{"compound": "wurtzite GaN with 33.3% Lu on the cation sublattice", "system": "(0001) film, biaxial strain ε = +1%, one Ga32Lu16N48 quasirandom cell, no domain walls", "method": "r2SCAN+rVV10", "clamped-ion piezoelectric constant e33 [C/m²]": -0.73, "internal-strain part of the piezoelectric constant e33 [C/m²]": 2.78, "clamped-ion elastic constant C33 [GPa]": 345}
{"compound": "InGaZnO4 in the amorphous state", "system": "11 non-hydroxyl O atoms (those within 4 Å of the defect) at interstitial H (charge +1; as a hydroxyl; nearest metals In at 2.5 Å, Ga at 2.6 Å, Ga at 2.7 Å, Zn at 2.7 Å and In at 3.0 Å)", "method": "r2SCAN", "remark": "not checked against measurements; a learned potential made the glass; without the cell's charged background, about 0.2 eV higher per unit of positive charge", "mean initial-state O 1s binding-energy shift (relative to the same atoms without the defect) [eV]": 0.18}
{"compound": "the gas-phase reaction LaI2 → LaI + I", "method": "ωB97M-V//PBE0-D3(BJ)", "remark": "not checked against measurements; spin-contaminated; a ground state's spin is unsure", "bond dissociation enthalpy at 298 K [kJ/mol]": 357.2, "Gibbs energy of reaction at 298 K and 1 bar [kJ/mol]": 326, "Gibbs energy of reaction at 500 K and 1 bar [kJ/mol]": 304, "Gibbs energy of reaction at 700 K and 1 bar [kJ/mol]": 282}
{"compound": "SiH3(NMe2) adsorbed on bare InP(110)", "system": "molecular adsorption, coverage 0.68 nm⁻²", "method": "r2SCAN+rVV10", "remark": "this method missed its lab check", "adsorption energy (negative if bound) [eV]": -1.06}
{"compound": "a-In–Ga–Zn–O with cation ratio In:Ga:Zn = 1:1:2", "system": "In atom (bonded to 6 O; 3.52 Å from the defect) at an O vacancy holding one H (charge +1; as H on metal; the missing O was bonded to 2 In and 2 Zn; nearest metals In at 1.9 Å, Zn at 2.5 Å, In at 2.6 Å, Zn at 3.0 Å and Zn at 3.4 Å)", "method": "r2SCAN", "remark": "such values missed their lab check, which had only other elements; a learned potential made the glass; the sign means little, as η is near 1", "quadrupole coupling C_Q of ¹¹⁵In [MHz]": -185, "field-gradient asymmetry η": 0.97}
{"compound": "NiAl", "space_group": "Pm-3m", "system": "Hf diffusion via vacancies, on the Al sublattice, in a pair with one Al vacancy", "method": "r2SCAN", "remark": "not checked against measurements; an upper bound; activation energies built on it missed their lab check", "migration barrier (in all three dimensions) [eV]": 2.25, "top of the highest hop in which the guest moves (above the lowest guest-vacancy pair) [eV]": 1.42}
{"compound": "Pt adatom on free-standing DV-graphene with 4 rim C atoms exchanged for O", "system": "at the energy maximum along the penetration reaction coordinate", "method": "r2SCAN+rVV10", "remark": "the spin state depends on the k-mesh", "Hirshfeld moment of Pt [μB]": 0.41, "net spin moment [μB]": 1}
{"compound": "Ru(cyclo[C(C(CH3)2)CHCHC(CH3)CHCH]) adsorbed on Ru(0001)", "method": "optB88-vdW//rev-vdW-DF2", "remark": "the same calculation in rev-vdW-DF2 missed its lab check", "formation energy (against Ru(s), CH4(g) and H2(g)) [eV]": 7.73}
{"compound": "Ta(CH3C(CH2)(CH3)N) adsorbed on N-terminated ε-TaN(10-11)", "method": "optB88-vdW//rev-vdW-DF2", "remark": "the same calculation in rev-vdW-DF2 missed its lab check", "formation energy (against Ta(s), CH4(g), NH3(g) and H2(g)) [eV]": 1.72}
{"compound": "second transition state in the aqueous oxidation of the Si-Si bond of Si(SiH3)2(OH)-SiH3 (a cluster model of silicon) by HO2⁻", "system": "2 further explicit waters, etchant at 1 mol/L, multistep oxidation; at this point: Si-O forms, Si-Si breaks, O-O breaks and H transfer", "method": "B3LYP-D4/C-PCM", "Si-Si distance (bond to the leaving group) [Å]": 2.516, "magnitude of the imaginary frequency [cm-1]": 327}
{"compound": "a-In–Ga–Zn–O with cation ratio In:Ga:Zn = 2:1:1", "system": "In atom (bonded to 7 O; 2.93 Å from the defect) at interstitial H (charge +1; as a hydroxyl; nearest metals Zn at 2.3 Å, In at 2.6 Å, In at 2.7 Å, In at 2.9 Å and In at 2.9 Å)", "method": "HSE06 on r2SCAN geometries", "remark": "such values missed their lab check, which had only other elements; a learned potential made the glass; the sign means little, as η is near 1", "quadrupole coupling C_Q of ¹¹⁵In [MHz]": 174}
{"compound": "rearranged form of bare β-Si3N4(0001), after replacing 2 N by 3 O at 2.0 places per nm²", "system": "reaction 2 N(surface) + 3/2 O2(g) → 3 O(surface) + N2(g), in-plane supercell area: 1.50 nm2", "method": "r2SCAN+rVV10", "remark": "not checked against measurements; a rebuilt layer, which a real surface needn't reach; its edge-sharing tetrahedra may be unusually reactive", "mean reaction energy (from zero up to this coverage) [eV]": -11.25}
{"compound": "HF adsorbed on Al-terminated θ-CuAl2(001)", "method": "detailed balance with unit sticking on optB88-vdW//rev-vdW-DF2", "remark": "the same calculation in rev-vdW-DF2 missed its lab check on binding energies; some starts fell apart, so it may be short-lived", "log10 of the desorption rate constant in s⁻¹ (200 °C)": 12.2, "log10 of the desorption rate constant in s⁻¹ (300 °C)": 12.5, "log10 of the desorption rate constant in s⁻¹ (400 °C)": 12.7}
{"compound": "gas-phase reaction LaH3 + H2O → LaH2(OH) + H2", "method": "r2SCAN-D4//PBE0-D3(BJ)", "remark": "not checked against measurements; the reactants first form a complex; the barrier from the reactants' complex may be much higher", "activation enthalpy at 298 K (one step, from separated reactants) [kJ/mol]": -105.9}
{"compound": "the reaction MoBr* + H* → Mo* + HBr* on Si-terminated tetragonal MoSi2(112)", "method": "RPBE//rev-vdW-DF2", "remark": "this method puts whole depositions too far uphill", "reaction energy (each species adsorbed separately) [eV]": 2.48}
{"compound": "the reaction MoO2F2* + Zn* → MoO2F* + ZnF* on Mo(110)", "method": "harmonic transition-state theory on RPBE//rev-vdW-DF2", "remark": "the saddle is only one stage's, and another may be higher; a lower path, on which other bonds change too, may exist; the barrier may be too low, as DFT didn't follow the whole path; DFT didn't follow the whole path", "log10 of the forward rate constant in s⁻¹ (200 °C, per site at unit coverages)": 6.9, "log10 of the forward rate constant in s⁻¹ (300 °C, per site at unit coverages)": 8.1, "log10 of the forward rate constant in s⁻¹ (400 °C, per site at unit coverages)": 9.0, "log10 of the backward rate constant in s⁻¹ (300 °C, per site at unit coverages)": 7.9}
{"compound": "ScCu2Si2", "space_group": "I4/mmm", "system": "r2SCAN structure", "method": "r2SCAN + Boltzmann transport with a constant mean free path", "remark": "this method missed its lab check", "ordinary weak-field Hall coefficient at 295 K (negative if electron-like) (field along a) [×10⁻¹⁰ m³/C]": 1.89, "ordinary weak-field Hall coefficient at 295 K (negative if electron-like) (field along c) [×10⁻¹⁰ m³/C]": 1.14, "ordinary weak-field Hall coefficient at 295 K (negative if electron-like) (averaged over directions) [×10⁻¹⁰ m³/C]": 1.64}
{"compound": "the gas-phase abstraction In(CH3)3 + OH → In(CH2)(CH3)2 + H2O", "method": "PBE0-D3(BJ)//ωB97X-D3(BJ)", "remark": "the same calculation in ωB97M-V missed its lab check on activation energies", "activation enthalpy at 298 K (from separated reactants, doublet path) [kJ/mol]": -62.2}
{"compound": "hydroxylated monoclinic ZrO2 (-111) surface with a bridging OH density of 4.5 nm⁻²", "system": "bis(acetylacetonato)dioxomolybdenum adsorbed, 1.33 nm² periodic slab model", "method": "r2SCAN+rVV10", "remark": "includes a rearrangement of the surface", "change in the cell's dipole moment on adsorption (positive if its positive end points outward) [e Å]": 0.89, "zero-point correction to the adsorption energy [eV]": 0.07}
{"compound": "alpha-quartz SiO2", "space_group": "P3221", "system": "B on Si's site, charge 0, spin 1/2, about C1 symmetry, nucleus: Si with 4 O at 1.61 to 1.62 Å, 4.18 Å from the atom with the most spin", "method": "PBEsol on HSE06 geometries", "net spin on the atom (in its Voronoi cell) [electrons]": 0.000}
{"compound": "an isolated pair of neutral Nb and Ag atoms", "system": "lowest electronic state found, positive if the Ag end is positive", "method": "scalar-relativistic r2SCAN", "dipole moment (1.3 Å apart) [D]": -5.26, "dipole moment (1.4 Å apart) [D]": -2.26, "dipole moment (1.5 Å apart) [D]": -2.11, "dipole moment (1.6 Å apart) [D]": -1.91, "dipole moment (1.8 Å apart) [D]": -1.75, "dipole moment (2 Å apart) [D]": -1.59}
{"compound": "Al2O3", "system": "oxygen recoil atom, corundum, PKA CN = 4 (Al), N = 190 atoms, T = 0 K, impulse ~3° off [0001] and 49° off a PKA→ligand vector, impact parameter b = 0.3 Å for the O atom 4.3 Å ahead", "method": "r2SCAN molecular dynamics", "remark": "not checked against measurements", "energy stored in the relaxed damage (after a recoil of 35.7 eV) [eV]": 11.46}
{"compound": "adsorbed layer of I atoms on Si-terminated Mo5Si3(110)", "system": "periodic surface cell of 1.01 square nanometres", "method": "harmonic free energies on r2SCAN+rVV10//rev-vdW-DF2", "remark": "not checked against measurements; rough, and ignores reactions", "equilibrium coverage (200 °C, under 10 Pa of I2) [per nm²]": 7.0, "equilibrium coverage (300 °C, under 10 Pa of I2) [per nm²]": 7.0, "equilibrium coverage (400 °C, under 10 Pa of I2) [per nm²]": 7.0}
{"compound": "Li4RhH4", "space_group": "I4/m", "system": "at the r2SCAN equilibrium geometry", "method": "r2SCAN", "mean Fermi velocity [×10⁵ m/s]": 6.73}
{"compound": "gaseous AlMeI2", "system": "name: diiodo(methyl)aluminium", "method": "r2SCAN-D4//ωB97X-D3(BJ)", "remark": "this method's mean absolute error is over its lab check's limit", "vertical ionization energy [eV]": 9.09}
{"compound": "Ag/1H-MoSe2 free-standing monolayer with one Se2 double vacancy, both Se atoms of a column removed (one Ag atom)", "method": "RPBE on r2SCAN+rVV10 geometries", "remark": "not checked against measurements", "barrier to pass through the sheet from where it lands [eV]": 3.05}
{"compound": "oxygen interstitial defect in a-In-Ga-O, In/Ga = 2/1", "system": "peroxo site, q = 0 geometry: d(O–Ga) = 1.86 Å, d(O–In) = 2.17 Å, d(O′–In) = 2.22 and 2.52 Å, E_F = E_C, vs. ½O2", "method": "HSE06", "remark": "a learned potential made the glass; not checked against measurements, and a related check on crystals missed; one site in one model", "formation energy (charge 0) [eV]": 0.96}
{"compound": "gas-phase dissociative ionization e⁻ + Al(acac)2 → Al(acac)⁺ + acac + 2 e⁻", "system": "acac: acetylacetonato", "method": "ωB97M-V//ωB97X-D3(BJ)", "remark": "not checked against measurements", "thermochemical threshold energy at 0 K [eV]": 11.50}
{"compound": "gas-phase reaction Sn(OEt)4 + H2O → Sn(OH)(OEt)3 + EtOH", "method": "transition-state theory on ωB97M-V//PBE0-D3(BJ)", "remark": "not checked against measurements; the saddle lies below the separated products; the reactants first form a complex; the barrier from the reactants' complex may be much higher", "log10 of the rate per molecule in s⁻¹ under 100 Pa of the co-reactant (200 °C)": 2.9, "log10 of the rate per molecule in s⁻¹ under 100 Pa of the co-reactant (300 °C)": 2.8, "log10 of the rate per molecule in s⁻¹ under 100 Pa of the co-reactant (400 °C)": 2.7}
{"compound": "2H-MoS2 (P63/mmc) with 12.5% of the Mo atoms replaced by Ta (2.3×10²¹ cm⁻³)", "system": "bulk layered crystal, periodic array of neutral dopants, at the undoped r2SCAN+rVV10 lattice, site symmetry -6m2", "method": "r2SCAN+rVV10", "remark": "not checked against measurements", "mean nearest-neighbor distance of Ta [Å]": 2.427, "displacement of Ta from the lattice site [Å]": 0.00, "mean nearest-neighbor distance of the replaced atom in the undoped host [Å]": 2.405}
{"compound": "gas-phase electron-impact dissociative ionization COS + e⁻ → O⁺ + CS + 2e⁻", "method": "PBE0-D3(BJ)//ωB97X-D3(BJ)", "remark": "not checked against measurements", "thermochemical threshold energy at 0 K [eV]": 21.04}
{"compound": "the reaction CH3CHCH* → CH2CHCH* + H* on Si-terminated MnP-type RhSi(011) (axes b < a < c)", "method": "harmonic transition-state theory on r2SCAN+rVV10//rev-vdW-DF2", "remark": "the same calculation in rev-vdW-DF2 missed its lab check on barriers", "log10 of the forward rate constant in s⁻¹ (200 °C)": 3.0, "log10 of the forward rate constant in s⁻¹ (300 °C)": 4.6, "log10 of the forward rate constant in s⁻¹ (400 °C)": 5.7, "log10 of the backward rate constant in s⁻¹ (300 °C, per site at unit coverages)": 3.7}